| crystal | space group | method | D(EF) [per eV per atom] |
|---|---|---|---|
| tetragonal Fe4MgB4 | P42/n, tetragonal | DFT-r2SCAN | 0.19 |
| monoclinic Pd6P | P21/c, monoclinic | DFT-r2SCAN | 0.46 |
| tetragonal Mn4Nb3Hf | P4/mmm, tetragonal | DFT-r2SCAN | 0.50 |
| tetragonal AgCo2Sc3 | P4/mmm, tetragonal | DFT-r2SCAN | 0.41 |
| tetragonal Zr5Hf2Sc | I4/mmm, tetragonal | DFT-r2SCAN | 1.44 |
| tetragonal InPtRhMn | I-4m2, tetragonal | DFT-r2SCAN | 0.17 |
| tetragonal Cu2ZrCa | P4/mmm, tetragonal | DFT-r2SCAN | 0.68 |
| orthorhombic Sn2Au3Ge | Cmc21, orthorhombic | DFT-r2SCAN | 0.40 |
| tetragonal AlCu2YSi | I4mm, tetragonal | DFT-r2SCAN | 0.30 |
| cubic Pd3NaO4 | Pm-3n, cubic | DFT-r2SCAN | 0.31 |
| tetragonal Al4ZnPt | I41/amd, tetragonal | DFT-r2SCAN | 0.31 |
| rhombohedral BaY3B4O12 | R32, rhombohedral | DFT-r2SCAN | 0.46 |
| tetragonal GaLa2Te | P4/mmm, tetragonal | r²SCAN+rVV10 | 0.75 |
| cubic CdRhTb4 | F-43m, cubic | DFT-r2SCAN | 0.70 |
| orthorhombic MnVGe | Pnma, orthorhombic | DFT-r2SCAN | 0.32 |
| Ba8Ge2P | C2/m | DFT-r2SCAN | 0.34 |
| orthorhombic Pd6TiMg5 | Cmmm, orthorhombic | DFT-r2SCAN | 0.45 |
| Bi2Cu2ScO4S2 | I4/mmm | r²SCAN+rVV10 | 0.22 |
| hexagonal Cu2Ni3Ac | P6/mmm, hexagonal | DFT-r2SCAN | 0.55 |
| rhombohedral AuPd2Si4 | R-3m, rhombohedral | DFT-r2SCAN | 0.27 |
| tetragonal PtRhYSi2 | P4/nmm, tetragonal | DFT-r2SCAN | 0.30 |
| monoclinic Nb2CuTe4 | C2/m, monoclinic | DFT-r2SCAN | 0.48 |
| RhIr2Ga4 | I4/mmm | DFT-r2SCAN | 0.39 |
| orthorhombic ZnPt3Y4 | Imm2, orthorhombic | DFT-r2SCAN | 0.65 |
| orthorhombic NiSmSi3 | Cmmm, orthorhombic | DFT-r2SCAN | 0.24 |
| Sr2Mg5Zn4 | C2/m | DFT-r2SCAN | 0.55 |
| V3Pd4 | P6/mmm | DFT-r2SCAN | 0.87 |
| monoclinic Al6Ga2Hf | C2/m, monoclinic | DFT-r2SCAN | 0.35 |
| tetragonal GaAgFe | P4/nmm, tetragonal | DFT-r2SCAN | 0.28 |
| orthorhombic BaGe | Cmcm, orthorhombic | DFT-r2SCAN | 0.23 |
| rhombohedral La4N3 | R-3m, rhombohedral | r²SCAN+rVV10 | 0.35 |
| rhombohedral Ga4Rh2Co | R-3m, rhombohedral | DFT-r2SCAN | 0.47 |